First-principles data

amorphous TiO2, reaction Ti-O + NH3 → Ti-NH2 + H-O of one molecule with one Ti-O bond, mean over 3 typical bonds / PBE0-D3(BJ) on r2SCAN+rVV10 geometries (remark: barely checked against measurements; a learned potential made the glass; probably about 0.2 eV too low, to judge by coupled cluster on molecules; the search is unsure in glasses with a metal; at some sites the attacked bond doesn't fully break) / transition-state energy relative to the gas-phase molecule and pristine glass 2.15 eV
F-terminated Si(100)-(2×1), one F per dimer atom, etch step (*Si)2(*SiF)Si• + C2F6(g) → (*Si)2(*SiF)SiF + CF3(CF2)(g) (the dangling bond taking F from C2F6), 1.18 nm² cell / RPBE//r2SCAN+rVV10 (remark: not checked against measurements) / energy of adsorption before the reaction step (negative if bound) 0.26 eV / ΔE<sub>rxn</sub> (separated reactants → separated products) -0.38 eV / reaction energy with products still adsorbed, relative to the separated reactants -0.13 eV / product desorption energy -0.25 eV
the aqueous conversion of [Ba(C2H3O2)(H2O)7]⁺ (distorted dodecahedral, singlet, ligand bound by 1 carboxyl O) to [Ba(C2H3O2)(H2O)5]⁺ (pentagonal bipyramidal, singlet, ligand bound by 2 carboxyl O), balanced by liquid water; ligand, in any protonation state: acetate / PBE0-D3(BJ)/SMD//B3LYP-D4 with no outer waters (remark: not checked against measurements) / Gibbs energy change under standard-state conditions at 25 °C -4.4 kJ mol⁻¹
isolated slab with 8 metal-atom layers built from bulk ferroelectric Pca21 Hf<sub>0.5</sub>Zr<sub>0.5</sub>O<sub>2</sub> in the (011) orientation, polar axis c, Hf and Zr in alternate planes, with 3 H2O taken up on each face and 1 × (H⁺ taken off on the positive face and H⁺ added on the negative face) per 37 Å² cell / r2SCAN+rVV10 (remark: the same calculation in HSE06 missed its lab check; sensitive to the arrangement of H; the k-mesh can miss a band edge) / depth of the bulk valence band maximum below the vacuum level of the positive polar face 6.53 eV / bulk-based ionization potential (IP) of the negative polar face 5.69 eV
amorphous SiO<sub>2</sub> surface bearing 4.1 OH groups per nm², reaction OH* + OctSH → C8H17S* + H2O (OctSH = 1-octanethiol), 2.90 nm² cell, gas at 10 Pa / transition-state theory on optB88-vdW//r2SCAN+rVV10 (remark: not checked against measurements; one patch of a glass that a learned potential made; the slab has a lower form) / k<sub>B</sub> T² d ln k<sub>des</sub>/dT for the gaseous product at 250 °C 0.48 eV / log10(k<sub>des</sub>/s⁻¹) of the gaseous product at 250 °C 10.8
amorphous Si2N2O, reaction Si-O + H2O → Si-OH + H-O of one molecule with one Si-O bond, at one 1.63 Å bond picked for a low transition state, with the attacked Si bonded to 3 O and 1 N, and the leaving O to 2 Si at an angle of 122° to the bond / r2SCAN+rVV10 (remark: this method missed its lab check on reaction energies; a learned potential made the glass; the attacked bond doesn't fully break) / reaction energy ΔE referenced to the isolated molecule and the bare glass, negative if favorable -0.59 eV
aluminum adatom on tungsten (110) / transition-state theory on RPBE with r2SCAN+rVV10's prefactor (remark: the same calculation in r2SCAN+rVV10 missed its lab check on barriers) / site-to-site jump frequency per path along the easiest direction at 25 °C 6900 s⁻¹ / site-to-site jump frequency per path along the easiest direction at 100 °C 410000 s⁻¹ / site-to-site jump frequency per path along the easiest direction at 250 °C 4.4e+07 s⁻¹ / site-to-site jump frequency per path along the easiest direction at 400 °C 5.8e+08 s⁻¹
GaN(0001) with 3/4 ML of Cl (1 ML = one per top-layer Ga atom), surface N atom (bonded to 4 Ga; 2.8 Å below the surface's top heavy atom; one of 12 alike) / r2SCAN ΔSCF on r2SCAN+rVV10 geometries (remark: its lab check passed, but had no case like this; the slab has an unscreened polarization field) / N 1s binding energy (referenced to the vacuum level, calibrated to one measured line) 403.45 eV / final-state relaxation term in BE(N 1s) − BE(substrate N 1s) 0.07 eV
CH<sub>2</sub>CHCH<sub>2</sub> on Co/Si-terminated CoSi(100) in the presence of preadsorbed silicon (12.8 × 10¹⁴ atoms/cm²), 1.17 nm² cell / rev-vdW-DF2 (remark: this method missed its lab check on clean surfaces; the surface itself rearranges) / E<sub>form</sub> using CH<sub>4</sub> gas and H<sub>2</sub> gas as references 1.99 eV / change in E<sub>ads</sub> with respect to the pristine surface (positive = less strongly bound) 0.15 eV
bond cleavage in isolated YH<sub>2</sub>(OH)⁻ giving YH<sub>2</sub>⁻ + OH / ωB97M-V//ωB97X-D3(BJ) (remark: not checked against measurements) / D(0 K) 5.38 eV
alpha-As<sub>2</sub>Te<sub>3</sub>, Sb<sub>As</sub>, on the 4i site with 3 Te neighbours at a mean 2.67 Å / r2SCAN+rVV10 / Bader charge of the Sb atom in charge state 0 0.52 e
B20 CoSi(001) / 7 atomic planes of Ti-terminated rock-salt TiN(111) / B20 CoSi(001) junction, listed from the bottom up, matched at 5:12:5 surface cells, strained by up to 2.4%, each crystal's close-packed rows turned from the last one's by 7° then 7° / DFT-r2SCAN (remark: an idealized interface) / d<sub>interlayer</sub> (bottom CoSi/TiN) 2.41 Å / closest Si-N approach between the lower CoSi and the TiN 3.28 Å / closest Si-Ti approach between the lower CoSi and the TiN 2.39 Å / closest Co-N approach between the lower CoSi and the TiN 3.17 Å / closest Co-Ti approach between the lower CoSi and the TiN 2.31 Å
ordinary Zn–O bond in the vicinity of the interface of amorphous SiO<sub>2</sub> on amorphous InGaZnO<sub>4</sub>, 0.6 Å into the amorphous SiO2 from interface 1, total charge 0, reaction: Zn-O + H2O → Zn-OH + H-O / RPBE (remark: one path at one site in one model; the bonds that change differ from those named; not checked against measurements) / E<sub>IS</sub> relative to neutral site + H<sub>2</sub>O(g) 0.08 eV / energy of the transition state with respect to the neutral site plus free H<sub>2</sub>O 2.62 eV / energy of the final state with respect to the neutral site plus free H<sub>2</sub>O 2.43 eV
aqueous cleavage of the Si-O bond of Si(CH3)2(OSi(CH3)3)-OSi(CH3)3 by OH⁻, 3 further explicit waters, etchant at 1 mol/L, associative path / r2SCAN-D4/SMD//B3LYP-D4 (remark: this method missed its lab check; in ωB97M-V/SMD it lies below a neighboring minimum, so is no barrier from that side) / activation free energy from the separated reactants to the first transition state (Si–O bond formation) at 25 °C 81.6 kJ mol⁻¹
an isolated pair of neutral Cr and Ru atoms, lowest electronic state found, head-on collision, by centre-of-mass energy / scalar-relativistic PBE0 (remark: not checked against measurements) / turning-point distance for a collision energy of 1 eV 1.600 Å / turning-point distance for a collision energy of 3 eV 1.517 Å / turning-point distance for a collision energy of 10 eV 1.379 Å / turning-point distance for a collision energy of 30 eV 1.215 Å / turning-point distance for a collision energy of 100 eV 0.998 Å / turning-point distance for a collision energy of 300 eV 0.797 Å
polar orthorhombic (Pca21) HfO<sub>2</sub> with Mg on 3.12% of the cation sites and compensating vacancies on 1.56% of the O sites, (111) film at +3% biaxial strain, one quasi-random Hf31MgO63 cell, single domain, axis 1 the long one and 3 along the polarization as counted from fluorite / DFT-PBEsol (remark: not checked against measurements) / elastic constant C<sub>11</sub> 207 GPa / elastic constant C<sub>22</sub> 350 GPa / elastic constant C<sub>33</sub> 356 GPa / elastic constant C<sub>23</sub> 100 GPa / elastic constant C<sub>13</sub> 46 GPa / elastic constant C<sub>12</sub> 69 GPa
orthorhombic (Pca2_1) Hf<sub>0.5</sub>Zr<sub>0.5</sub>O<sub>2</sub>(001) ferroelectric capacitor with Al(110) electrodes at zero bias, 8 cation planes thick, ordered alloy, fcc Al strained to fit the film, abrupt single-domain model, polarization counted from cubic fluorite / RPBE on r2SCAN+rVV10 geometries (remark: not checked against measurements; the electrode is strained by up to 6.9%; an electrode reconstructed) / normal component of the electric field within the film (negative if directed against the polarisation) 1.7 MV/cm
non-crystalline In–Ga–Zn oxide with [In]:[Ga]:[Zn] = 3:1:1, O atom (bonded to 2 In, 1 Ga and 1 Zn at 1.91 to 2.24 Å) (the higher in coupling of 2 such), defect-free, quenched sample 1 / r2SCAN with semicore states (remark: such values missed their lab check; a learned potential made the glass) / C_Q(¹⁷O) 2.88 MHz
gaseous Ta(O)Me, name: methyloxotantalum / ωB97X-D3(BJ) / zero point energy (ZPE) 1.004 eV / ω<sub>min</sub> (harmonic) 110 cm⁻¹ / maximum harmonic vibrational wavenumber 3173 cm⁻¹
aqueous silicon–hydrogen bond oxidation in the Si(SiH<sub>3</sub>)(OH)<sub>2</sub>–H cluster model of Si with peracetic acid as the oxidizing agent, 3 further explicit waters, etchant at 1 mol/L, multistep oxidation / ωB97M-V/C-PCM//B3LYP-D4 (remark: this method missed its lab check; the change with temperature is unreliable) / per-bond log10 TST rate (rate in s⁻¹) for 1 M etchant at T = 80 °C -4.8
low-density a-InGaZnO<sub>4</sub> (ρ = 5.24 g/cm³), O atom (bonded to 3 In and 1 Ga; to 3 In without the defect; 2.60 Å from the defect) at interstitial H (charge -1; as H on metal; nearest metals In at 1.8 Å, In at 1.9 Å, Zn at 2.6 Å, Ga at 2.8 Å and In at 3.4 Å) / DFT-r2SCAN (remark: not checked against measurements; a learned potential made the glass; usually not the lowest form at this charge; includes a lasting rearrangement of the glass; without the cell's charged background, about 0.2 eV higher per unit of positive charge; with the core hole its sign may differ) / O 1s BE shift (initial state only) vs. mean O BE of the defect-free film 0.00 eV / initial-state chemical shift of the O 1s XPS binding energy from the same atom's defect-free value 0.16 eV
isomerization of cyclic CCCHCHCH(ads) to CCHCHCHC(ads) over Al/Co-terminated CoAl (110) / rev-vdW-DF2 (remark: this method missed its lab check) / transition-state energy relative to the adsorbed reactant 0.49 eV
bare Co(0001), ordered monolayer of the carboxylic acid C9H18O2 (R-COOH → RCOO* + ½ H2, R = octyl), 3.81 molecules per nm², 1 per cell / rev-vdW-DF2 / number of gauche defects in the tails 0 per cell / average number of bonds to the surface 2 per molecule / average O–Co bond length (molecule–surface) 1.97 Å
O vacancy with added 2 F near the interface of Al2O3 on Al0.25Ga0.75N(0001), 1.1 Å into the amorphous Al2O3 from interface 2, the N face, (000-1), of Al0.25Ga0.75N against Al2O3 / DFT-HSE06 (remark: one site in one model; a nearby site is lower; a lower state of another sort isn't counted; a lower structure may be missing; not checked against measurements) / binding energy (positive if bound) relative to 2 free F atoms (Fermi level at the VBM of Al0.25Ga0.75N) 6.88 eV